DFT results

Compound; Symmetry; Theory; Remark; Result
PdRhGeO6; P4_2nm; r2SCAN; -; formation enthalpy -1.04 eV per atom
Ba2Ni4InSn; P-3m1; r2SCAN; -; "unsigned quadrupole coupling constant (QCC) of In 455 MHz; position of the highest-frequency peak in the indium NQR spectrum 75.8 MHz; principal EFG component Vzz at the Sn site 19.2 ×10²¹ V/m²; EFG asymmetry parameter η at the Sn site 0.00"
NaBeInBr4; P2_1/m; r2SCAN+rVV10; -; "avg. Bader vol. (Na) 10.1 Å3; avg. Bader vol. (Be) 2.1 Å3; avg. Bader vol. (In) 30.6 Å3; avg. Bader vol. (Br) 38.0 Å3"
Zr2Fe3Ga4; Fmmm; r2SCAN; -; g(EF) 0.34 per eV per atom
Sm3Rh2; R-3; r2SCAN; -; "principal EFG component Vzz at the Rh site -7.39 ×10²¹ V/m²; EFG asymmetry parameter η at the Rh site 0.74"
Sn4SbAs5; I4/mmm; r2SCAN; -; formation enthalpy -0.02 eV per atom
Y5MgAg4; P4/mmm; r2SCAN; -; "interband part of Im ε(ω) at a photon energy of 3 eV 6.4; interband part of Im ε(ω) at a photon energy of 5 eV 4.6"
SrRuRhAs2; I-4m2; r2SCAN; -; "interband part of Im ε(ω) at a photon energy of 3 eV 9.5; interband part of Im ε(ω) at a photon energy of 5 eV 7.3"
CuAlSeS; Cc; r2SCAN; -; bulk modulus 80 GPa
Co3O2F4; P-1; r2SCAN+U; -; V/N 10.8 Å^3/atom
AcCdIO6; P312; r2SCAN; -; V/N 15.3 Å^3/atom
Rb3Ho3US8; R-3m; HSE06; 4f levels left out; calculated bandgap 2.75 eV
Na2LiCrF6; P21/c; r2SCAN+U; -; magnetic moment at the Cr site 2.40 μB
Sr3GaSn3; C2/m; r2SCAN; -; "Sr 4d projected DOS at the Fermi level (states/eV per Sr atom) 0.28; Ga 4s projected DOS at the Fermi level (states/eV per Ga atom) 0.055; Ga 4p projected DOS at the Fermi level (states/eV per Ga atom) 0.18; Sn 5s projected DOS at the Fermi level (states/eV per Sn atom) 0.023; Sn 5p projected DOS at the Fermi level (states/eV per Sn atom) 0.20"
AuSeO3; P-1; r2SCAN+rVV10; -; "hole effective mass at 5° from [110] 0.39 m0; hole effective mass at 16° from [1−10] 1.4 m0; hole mass 4° off the ab-plane normal 17 m0"
BiMoS; C2/m; r2SCAN+rVV10; -; "mean Bader charge on bismuth atoms -0.08 e; mean Bader charge on molybdenum atoms 0.83 e; mean Bader charge on sulfur atoms -0.76 e"
ZnGa4As4S; R3m; r2SCAN; -; "avg. Bader vol. (Zn) 15.0 Å3; avg. Bader vol. (Ga) 16.2 Å3; avg. Bader vol. (As) 28.6 Å3; avg. Bader vol. (S) 27.6 Å3"
Ba2Pt3AgSi4; P-4m2; r2SCAN; -; "mean Bader charge on barium atoms 1.26 e; mean Bader charge on platinum atoms -1.35 e; mean Bader charge on silver atoms -0.27 e; mean Bader charge on silicon atoms 0.46 e"
GaAl3P4; P-43m; r2SCAN; -; "avg. Bader vol. (Ga) 14.8 Å3; avg. Bader vol. (Al) 6.3 Å3; avg. Bader vol. (P) 32.6 Å3"
MnPd6Cu2; C2/m; r2SCAN; -; g(EF) 0.59 per eV per atom
Mg5PdAg2; Pbam; r2SCAN; -; "nearest-neighbour bond length d(Mg–Pd) 2.68 Å; nearest-neighbour bond length d(Mg–Ag) 2.85 Å"
PaI4Cl; I4/m; r2SCAN+rVV10; -; me* 9.60 m0
C6H6BrCdNO3; P-1; r2SCAN+rVV10 shifted to the HSE06 gap; -; "threshold energy for direct absorption of 1 per micrometer 4.85 eV; calculated absorption onset energy minus bandgap 0.13 eV; threshold energy for direct absorption of 10 per micrometer 5.14 eV; direct optical absorption coefficient α at λ = 589 nm 0.00 per μm; maximum theoretical PV efficiency for a 0.5-micrometer-thick absorber (direct absorption only) 0.0 %"
TaCo9Al2; P4/mmm; r2SCAN; -; "mean Bader charge on tantalum atoms 1.18 e; mean Bader charge on cobalt atoms -0.55 e; mean Bader charge on aluminum atoms 1.90 e"
Y4PdSe3; Cmmm; r2SCAN; -; "mean Bader charge on yttrium atoms 1.73 e; mean Bader charge on palladium atoms -2.18 e; mean Bader charge on selenium atoms -1.58 e"
Cs3FeO3; P2_1/c; r2SCAN+U shifted to the HSE06 gap; -; "n (λ = 589 nm, E at 34° to c) 1.85; refractive index along the b axis at 589 nm 1.91; index of refraction at 50° to the a-axis for a wavelength of 589 nm 1.93"
Y2CuS4; P21/c; r2SCAN; -; elastic stiffness C46 4.5 GPa
La3RuC4; C2/m; r2SCAN; -; "avg. Bader vol. (La) 21.8 Å3; avg. Bader vol. (Ru) 21.1 Å3; avg. Bader vol. (C) 13.9 Å3"
Mg5FeCl12; C2/m; r2SCAN+U+rVV10 shifted to the HSE06 gap; -; "long-wavelength refractive index 1.74; electronic part of the relative permittivity (εel) 3.02; n at 589 nm 1.76; static electronic birefringence 0.034; birefringence at a wavelength of 589 nm 0.036; V-number 48"
Nb2WMo; F-43m; r2SCAN; -; "small-sphere absorption in water over the 400–700 nm range 11 μm²/μm³; small-sphere absorption in water over the 700–1350 nm range 4.1 μm²/μm³"
Ca5Au2Zn; I4/mcm; r2SCAN; -; "real part of the dielectric function at 633 nm -12; imaginary dielectric function ε2(633 nm) 10"
CaPd9Sb2; P4/mmm; r2SCAN; -; "interband part of Im ε(ω) at a photon energy of 3 eV 12; interband part of Im ε(ω) at a photon energy of 5 eV 6.2"